DFT results

When MnZn3Te4 (space group P-42m, tetragonal) (biaxial ε∥ = +0.8%, (110) plane) is calculated with HSE06, the strain along the (110) plane normal is -0.605 %.
We ran HSE06 on Ra2AuInO4 (space group P4/mmm, tetragonal) (biaxial ε∥ = +0.75%, (110) plane) and found that its strain along the (110) plane normal is -0.496 %.
When Mo2IrSi3 (space group P4/mmm) (+1% biaxial strain in the (110) plane) is calculated with r2SCAN, the strain along the (110) plane normal is -1.084 %.
When Ir5Ni (space group P4/mmm, tetragonal) (biaxial ε∥ = +1%, (110) plane) is calculated with r2SCAN, the strain along the (110) plane normal is -0.806 %.
When SrRuO3 (space group I4/mcm) (-0.5% biaxial strain in the (110) plane) is calculated with r2SCAN, the strain along the (110) plane normal is 0.320 %.
We ran HSE06 on alpha-cristobalite SiO2 (space group P41212, tetragonal) (biaxial ε∥ = +1%, (110) plane) and found that its strain along the (110) plane normal is 0.111 %.
We ran r2SCAN on LuScZnIn (space group I4/mmm, tetragonal) (biaxial ε∥ = +1.5%, (110) plane) and found that its strain along the (110) plane normal is -1.753 %.
When GaAl2N3 (space group P4/nmm) (-2.4% biaxial strain in the (110) plane) is calculated with r2SCAN, the strain along the (110) plane normal is 2.200 %.
We ran HSE06 on RbMgBi (space group P4/nmm, tetragonal) (biaxial ε∥ = -1.5%, (110) plane) and found that its strain along the (110) plane normal is 0.689 %.
When L10 NbIr (biaxial ε∥ = -0.8%, (110) plane) is calculated with r2SCAN, the strain along the (110) plane normal is 1.113 %.
When Ga2AlN3 (space group I-4m2, tetragonal) (biaxial ε∥ = -1.5%, (110) plane) is calculated with r2SCAN, the strain along the (110) plane normal is 1.562 %.
When Pb4CdS3Se2 (space group I4mm, tetragonal) (biaxial ε∥ = +0.75%, (110) plane) is calculated with HSE06, the strain along the (110) plane normal is -0.154 %.